intermetallic Mn₂Pd₃Au₄ (C2/m, No. 12) / r²SCAN / formation energy: -0.33 eV per atom
intermetallic Y₂Fe₃Ga₉ (Cmcm, No. 63) / r²SCAN / formation energy: -0.35 eV per atom
intermetallic Hf₂Co₃Ru (P6₃/mmc, No. 194) / r²SCAN / formation energy: -0.32 eV per atom
intermetallic Zr₂RhPt₉ (P4/mmm, No. 123) / r²SCAN / formation energy: -0.72 eV per atom